DFT results

| crystal | space group | method | density of states at the Fermi level [per eV per atom] |
|---|---|---|---|
| La2Ag5Zn5 | Pmmm | DFT (r2SCAN) | 0.51 |
| Ni12GaAs3 | P4/mmm | DFT (r2SCAN) | 0.60 |
| La6Au5Ge | Immm | DFT (r2SCAN) | 0.73 |
| A-site-ordered perovskite SrCu3Fe4O12 | - | r²SCAN+U | 0.21 |
| Mg6Rh2Cu | P-3m1 | DFT (r2SCAN) | 0.47 |
| W4Mo3 | C2/m | DFT (r2SCAN) | 0.47 |
| Li2IrO4 | C2/m | DFT (r2SCAN) | 0.21 |
| LaIr3Ga4 | P4/mmm | DFT (r2SCAN) | 0.59 |
| LaCu2ZnGa | I-4m2 | DFT (r2SCAN) | 0.76 |
| ZrNiAuAl | P6_3mc | DFT (r2SCAN) | 0.48 |
| Sr3Cu4Ge4 | Immm | DFT (r2SCAN) | 0.40 |
| SrNi2GeN | Cmcm | DFT (r2SCAN) | 0.48 |
| Ti2Nb6Ru | C2/m | DFT (r2SCAN) | 1.12 |
| Nb3MnRu4 | Pmmm | DFT (r2SCAN) | 0.47 |
| Ba4SnP | P4/mmm | DFT (r2SCAN) | 0.27 |
| CaIr4Bi12 | Im-3 | r²SCAN+rVV10 | 0.27 |
| W5Mo | C2/m | DFT (r2SCAN) | 0.39 |
| SrPt2GaGe | P4/nmm | DFT (r2SCAN) | 0.54 |
| Pt7InP2 | I4/mmm | DFT (r2SCAN) | 0.24 |
| CuVTe2 | P2_1/m | DFT (r2SCAN) | 0.14 |
| Mn8Ge | Fmmm | DFT (r2SCAN) | 0.58 |
| Y2Pd3Sn5 | Cmc2_1 | DFT (r2SCAN) | 0.42 |
| SrPt2InSn | P2_1/m | DFT (r2SCAN) | 0.47 |
| Ca6ZnIn3 | P2_1/m | DFT (r2SCAN) | 0.33 |
| Cr2PSe6 | P-31m | r²SCAN+rVV10 | 0.42 |
| SrCa6Sn3N2 | Cmmm | DFT (r2SCAN) | 0.12 |
| La2Pt3CuAs4 | P-4m2 | DFT (r2SCAN) | 0.26 |
| Zr2FeP | P2_1/m | DFT (r2SCAN) | 0.52 |
| Zr6Sb2As | Amm2 | DFT (r2SCAN) | 0.91 |
| Ba3Zn4In2 | C2/m | DFT (r2SCAN) | 0.74 |
| Yb2RhIrO6 | C2/m | DFT (r2SCAN) | 0.74 |
| ZrPdPt2 | P4/mmm | DFT (r2SCAN) | 0.13 |